Calculated properties

| Formula | Symmetry | Case | Theory | Remark | Result |
|---|---|---|---|---|---|
| L12 VCo₃ | - | niobium substituting for cobalt, 8.33% Nb | r²SCAN | - | D(E) averaged from about 0.4 eV below to about 0.4 eV above EF 0.941 states/eV per atom |
| triclinic Sb₆S₂Se₂Te₅ | #2 | - | PBEsol+D3(BJ) | doubtful | D(E) averaged from about 0.4 eV below to about 0.4 eV above EF 0.139 states/eV per atom |
| trigonal Hf₅NbC₃ | #157 | - | HSE | - | D(E) averaged from about 0.4 eV below to about 0.4 eV above EF 0.530 states/eV per atom; ΔH_mix relative to Nb₂C (P3̄m1) and Hf₂C (P3̄m1) 17.16 meV per atom |
| NiAs-type aluminum phosphide | - | tin substituting for aluminum, 1 in 36 | GGA-PBEsol | - | D(E) averaged from about 0.4 eV below to about 0.4 eV above EF 0.190 states/eV per atom |
| D022 vanadium trialuminide | #139 | gold substituting for vanadium, 20% Au | HSE | - | D(E) averaged from about 0.4 eV below to about 0.4 eV above EF 0.254 states/eV per atom |
| monoclinic HfTiV₈Si₆ | #5 | neutral silicon-site vacancy (10-fold site), 32-atom cell | HSE | - | D(E) averaged from about 0.4 eV below to about 0.4 eV above EF 0.534 states/eV per atom |
| tetragonal FeIr₃ | #123 | tungsten substituting for iron, 1 in 8 | vdW-DF | - | D(E) averaged from about 0.4 eV below to about 0.4 eV above EF 0.985 states/eV per atom; spin polarization near the Fermi level 2.02 %; net spin magnetization integrated over the cell 2.645 μ_B; highest spin moment of any atom 2.560 μ_B |
| monoclinic TiNb₁₀ | #12 | - | MS-PBEl | - | D(E) averaged from about 0.4 eV below to about 0.4 eV above EF 1.452 states/eV per atom |
| Zr3MoHf2Ta2C4N4 | C2/m | - | HSE | - | D(E) averaged from about 0.4 eV below to about 0.4 eV above EF 0.241 states/eV per atom |
| hexagonal Au₃Cu₂Zn₃ | #189 | gallium substituting for gold, 1 in 9 | r²SCAN+SOC | - | D(E) averaged from about 0.4 eV below to about 0.4 eV above EF 0.270 states/eV per atom |
| trigonal Ba₃ScPb₂O₉ | #164 | antimony substituting for lead, 1 in 4 | r²SCAN+rVV10 | - | D(E) averaged from about 0.4 eV below to about 0.4 eV above EF 0.554 states/eV per atom |
| triclinic Au₅GaSn₄ | #1 | neutral tin-on-gold antisite (site 5 of 5), 30-atom cell | r²SCAN+rVV10 | - | D(E) averaged from about 0.4 eV below to about 0.4 eV above EF 0.375 states/eV per atom |